Simulation summary

Q: What does MACE-MPA-0 (machine-learned potential) give for TiPdSi (Pnma)?
A: The B_0 is 162 GPa.

Task: estimate the GGA-PBEsol result for Gd2BiO2 (I4/mmm).
Answer: D(E) averaged from about 0.2 eV below to about 0.2 eV above E_F 0.139 states/eV per atom, spin polarization P close to the Fermi level -10.22 % and largest atomic spin magnetic moment 6.768 Bohr magnetons